Computed values

Compound; Space group; Case; Functional; Remark; Result
Σ67 (337)[1-10] symmetric tilt grain boundary in fcc Al; -; -; PBEsol + Landauer transport; "the same calculation in r2SCAN missed its lab check; a lower structure may exist"; "area-specific resistance 0.293 fΩ m²; average electron reflection coefficient 30.6 %; Landauer conductance per unit area 1.044 ×10¹⁵ S/m²"
P-4m2 Si3Ge with 2.5×10²⁰ As atoms/cm³ occupying 2.08% of the Ge positions; -; ordered alloy, periodically repeated neutral dopants, lattice constants fixed at the undoped r2SCAN values, no SOC; LAK on r²SCAN geometries; "the same calculation in HSE06 missed its lab check; the sampled k-points may miss some valleys"; "optical effective mass for the same electron doping modelled by a uniform neutralising background instead of dopants 0.450 m0; intraband plasma frequency of the pure host at equal electron doping with a homogeneous neutralizing background 0.877 eV"
HfO2 (Pbcn, SG 60); -; on a (001) polar-phase template at +2% epitaxial strain, each phase in its own minimum-energy orientation; r²SCAN+rVV10; -; "mean atomic charge of Hf from Bader analysis 2.75 e; mean atomic charge of O from Bader analysis -1.38 e"
the gas-phase dissociation CH2C≡CH⁻ → CH2C⁻ + CH; -; parent molecule: propargyl radical; ωB97M-V//ωB97X-D3(BJ); not checked against measurements; E_diss at 0 K 7.13 eV
unimolecular decomposition of WSCl3(g) to WSCl2(g) and Cl(g); -; -; B2GP-PLYP-D3(BJ)//ωB97X-D3(BJ); "not checked against measurements; a ground state's spin is unsure"; bond cleavage energy at 0 K 4.00 eV
gaseous BH2(OMe); -; name: methoxyborane; CCSD(T)//ωB97X-D3(BJ); not checked against measurements; "vertical ionization energy 11.55 eV; adiabatic ionization energy (AIE) 10.51 eV"
conversion of adsorbed CHCHCHCHCHO and adsorbed oxygen into adsorbed CHCHCHCHCO and adsorbed OH on Rh(111); -; -; harmonic transition-state theory on r²SCAN+rVV10//rev-vdW-DF2; "the same calculation in rev-vdW-DF2 missed its lab check on barriers; a lower path, on which other bonds change too, may exist; the slab's lower magnetic state isn't used"; "log10 of the site-normalized forward rate constant in s⁻¹ at unit coverages, 200 °C -3.8; log10 of the site-normalized forward rate constant in s⁻¹ at unit coverages, 300 °C -0.7; log10 of the site-normalized forward rate constant in s⁻¹ at unit coverages, 400 °C 1.5; lg(k_rev/s⁻¹) at 300 °C, site-normalised, unit coverages -3.0"
stack of MoS2, WS2 and WS2 (bottom to top) in AbA BaB CbC stacking; -; registry given bottom first, anions in caps, strained to a shared lattice constant a; r²SCAN+rVV10; not checked against measurements; "distance between neighboring atomic planes at the interface of layers 1 and 2 from the bottom 3.127 angstrom; distance between neighboring atomic planes at the interface of layers 2 and 3 from the bottom 3.129 angstrom"
amorphous Al2O3 with 7.2 OH groups/nm²; -; "surface O atom (bonded to Al, and to C of the adsorbate; accepting an H bond from O; 0.7 Å below the adsorbate-free surface's top heavy atom) beside reacted MeCHO (bonded to the surface, from which H2O came loose), adsorbed at a surface density of 0.90 × 10¹⁴ per cm²"; HSE06 ΔSCF on r²SCAN+rVV10 geometries; "one small patch, and a learned potential made the glass; the surface is metastable, as it has a lower form; other products may be lower"; "O 1s BE (vs. E_vac of the adsorbate-free surface, one-point calibration to experiment) 536.38 eV; XPS chemical shift of O 1s from the substrate component 0.39 eV"
non-crystalline Ga-Zn oxide of metal composition Ga:Zn = 5:1; -; "O atom (bonded to 2 Ga and 1 Zn; to 3 Ga and 1 Zn without the defect; 1.41 Å from the defect) at interstitial H (charge +1; as a hydroxyl; nearest metals Ga at 2.3 Å, Ga at 2.4 Å, Zn at 2.4 Å, Ga at 2.7 Å and Ga at 2.8 Å)"; HSE06 on r²SCAN geometries; "such values missed their lab check; a learned potential made the glass"; ¹⁷O quadrupole coupling C_Q (eQV_zz/h) 2.48 MHz
α-PbO2-type TiO2 with 2 Zr substituted for Ti per 8 formula units; -; one quasi-random cell, stress-free, space group Pc; r²SCAN+rVV10; "not checked against measurements; the α-PbO2-type cell's phonons weren't tested"; "average Ti bond length 1.939 angstrom; ECoN(Ti) 5.4; average Zr bond length 2.079 angstrom; ECoN(Zr) 5.7"
dissociative electron attachment to gas-phase ZnH(NiPr2) forming NiPr2⁻ and ZnH; -; -; r²SCAN-D4//ωB97X-D3(BJ); not checked against measurements; thermochemical threshold E_th(0 K) 2.25 eV
zinc-blende gallium(III) arsenide; F-43m; K on the Ga site (KGa), under the most favourable growth conditions for the dopant, Δμ_K = -1.08 eV and Δμ_Ga = -0.71 eV relative to the elemental phases; r²SCAN with HSE06 band edges; "not converged with the cell's size; not checked against measurements"; "formation energy at the VBM for charge state 0 3.86 eV; formation energy at the VBM for charge state -1 4.30 eV; formation energy at the VBM for charge state -2 5.08 eV; formation energy (E_F = E_g/2) 3.62 eV"
individual W atom on an uncovered RuAl(110) substrate; -; -; rev-vdW-DF2; the same calculation in r2SCAN+rVV10 missed its lab check on barriers; lowest hopping diffusion barrier 1.723 eV
orthorhombic Hf0.5Zr0.5O2 (Pbcn, nonpolar) doped with 6.25 cation% V and 3.12 anion% N; -; zero stress, one Hf15Zr15V2O62N2 special quasirandom structure (SQS); HSE06 on r²SCAN+rVV10 geometries; not checked against measurements; "highest occupied level relative to that of the polar Pca2_1 phase, aligned at the anions -0.16 eV; ΔE_CBM vs polar Pca21 phase (anion alignment) 0.10 eV"
amorphous InGaZnO4 (cooled at 3 K/ps); -; "O atom (bonded to 1 Ga and 2 Zn; 3.08 Å from the defect) at an O vacancy (charge 0; the missing O was bonded to 1 In, 1 Ga and 2 Zn; nearest metals Ga at 1.7 Å, Zn at 1.7 Å, In at 2.6 Å, Zn at 2.8 Å and Ga at 3.7 Å)"; DFT (r2SCAN); "not checked against measurements; a learned potential made the glass; with the core hole its sign may differ"; "O 1s BE shift (initial state only) vs. mean O BE of the defect-free film -0.19 eV; initial-state O 1s core-level shift (CLS) from the same atom's binding energy in the pristine structure 0.25 eV"
gas-phase reaction Cr(C2H4)(CO)5 → Cr(CO)5 + C2H4; -; -; CCSD(T)//PBE0-D3(BJ); the program warned about an electronic state; enthalpy of bond dissociation at 298 K 126.0 kJ mol⁻¹
Al–CH3CH(CH2)CH3 bond scission in Al(CH3CH(CH2)CH3)(Me-amd)* yielding Al(Me-amd)* + CH3CH(CH2)CH3* on Al3Sc(111) with Al/Sc termination; -; Me-amd: N,N'-dimethylacetamidinate; optB88-vdW//rev-vdW-DF2; this method puts whole depositions too far uphill; reaction energy at infinite separation of the adsorbed species 0.51 eV
cubic Y2O3; Ia-3; Cl on O's site; r²SCAN with HSE06 band edges; "a further charge may be stable; this method missed its lab check"; "maximum stable charge state, q_max 1 e; lowest stable charge state q 0.00 e"
reaction TiF2(OH)2⁺(g) → TiF(OH)2(g) + F⁺(g); -; -; ωB97M-V//ωB97X-D3(BJ); not checked against measurements; E_diss at 0 K 11.62 eV
amorphous In-Ga-Zn oxide (In:Ga:Zn = 4:1:1); -; Zn atom (bonded to 5 O at 1.90 to 2.48 Å), defect-free, quenched sample 4; r²SCAN with semicore states; "such values missed their lab check; a learned potential made the glass"; C_Q(⁶⁷Zn) 40.2 MHz
the gas-phase dissociative electron attachment e⁻ + AsHMe → AsMe⁻ + H; -; -; ωB97M-V//ωB97X-D3(BJ); not checked against measurements; thermochemical threshold E_th(0 K) 2.17 eV
reaction Ru(C2H5)Cp(CO)2(g) + CH3OH(g) → Ru(s) + 7/2 C2H4(g) + 3 CO(g); -; -; RPBE//rev-vdW-DF2; this method missed its lab check, putting depositions too far uphill; "ZPE-uncorrected reaction energy (electronic energies only) 3.25 eV; ΔG at 200 °C with each gas at 1 bar -0.45 eV; ΔG at 300 °C with each gas at 1 bar -1.14 eV; ΔG at 400 °C with each gas at 1 bar -1.82 eV"
non-crystalline In–Ga–Zn oxide with [In]:[Ga]:[Zn] = 2:1:1; -; "H atom (neighbours In at 1.81 Å (which has 5 O), In at 2.11 Å (4 O); nearest O at 2.63 and 2.69 Å) at an O vacancy holding one H (charge 0; as H on metal; the missing O was bonded to 3 In and 1 Ga; nearest metals In at 1.8 Å, In at 2.4 Å, Ga at 2.5 Å, In at 3.5 Å and In at 3.6 Å)"; LAK on r²SCAN geometries; "not checked against measurements; a learned potential made the glass; this form is never the stable one in HSE06"; "isotropic hyperfine coupling a_iso(¹H) 14.3 MHz; smallest-magnitude principal value of the ¹H hyperfine tensor 13.1 MHz; intermediate-magnitude principal value of the ¹H hyperfine tensor 13.6 MHz; principal ¹H hyperfine coupling constant of greatest magnitude 16.2 MHz"
elementary step SiCl(CH3)2* + * → SiClCH3* + CH3* on Ir(111); -; -; rev-vdW-DF2; -; "breaking Si-C bond distance at the TS 2.05 angstrom; imaginary frequency of the transition state (magnitude, rigid slab) 99 cm-1; net adsorbate charge at the transition state from Bader analysis 0.59 e; zero-point energy correction to the forward activation energy -0.03 eV"
octafluorocyclobutane adsorbed on Si(100)-(2×1), with one H on each dimer atom; -; adsorbed without dissociation, 0.85/nm²; rev-vdW-DF2//r²SCAN+rVV10; not checked against measurements; adsorption energy (negative if bound) -0.24 eV
unimolecular decomposition of RhF2Cl(g) to RhF2(g) and Cl(g); -; -; CCSD(T)//ωB97X-D3(BJ); not checked against measurements; bond cleavage energy at 0 K 1.98 eV
beta-trisilicon tetranitride; -; vacancy–vacancy complex (VN–VSi), N site type: 3 × Si at mean 1.73 Å, spin polarization 2 μB at q = +1 and 1 μB at q = 0; hybrid DFT (HSE06); -; "(+/0) thermodynamic transition level above the valence band edge 0.98 eV; (+/0) thermodynamic transition level below the conduction band edge 4.79 eV"
reaction Zr(CH3)Cp2* → Zr(CH3)(Cp)* + (Cp)* on Si-terminated ZrSi2(021) (axes c < a < b); -; -; rev-vdW-DF2; "DFT didn't follow the whole path; further bonds break past the saddle"; "breaking Zr-C bond distance at the TS 3.46 angstrom; imaginary frequency of the transition state (magnitude, rigid slab) 48 cm-1; net adsorbate charge at the transition state from Bader analysis -0.40 e; zero-point energy correction to the forward activation energy -0.09 eV"
non-crystalline In-Ga oxide of metal composition In:Ga = 1:5; -; O atom (bonded to 1 In and 2 Ga at 1.86 to 2.05 Å), undefected host, quenched structure no. 1; DFT (r2SCAN); "such values missed their lab check; a learned potential made the glass"; "¹⁷O quadrupole coupling C_Q (eQV_zz/h) 5.57 MHz; asymmetry parameter η of the electric field gradient tensor 0.28"
Pca2₁ HfO2 with 6.25% Nb on cation sites and 3.12% N on anion sites; -; σ = 0, Hf30Nb2O62N2 SQS (one configuration), lowest path found for P reversal of 32 f.u., no constraint on the path; r²SCAN+rVV10; -; "V/N_cation at the transition state 32.78 Å³; theoretical band gap (at the transition state) 3.5 eV"
(0001) face of 4H-SiC with a single OH on every outermost silicon; -; "reaction O-H* + Hf(NMe2)4 → O-Hf(NMe2)3* + HNMe2 (with further changes of bonds; Hf(NMe2)4 = tetrakis(dimethylamido)hafnium), simulation cell cross-section 0.98 nm²"; ωB97M-V//r²SCAN+rVV10; "not checked against measurements; includes a surface proton's move; on the hexagonally stacked one of this polytype's two terraces; other bonds change too"; "energy change of reaction from isolated reactants to adsorbed products -1.53 eV; E(separated products) − E(separated reactants) -1.34 eV; by-product desorption energy 0.19 eV"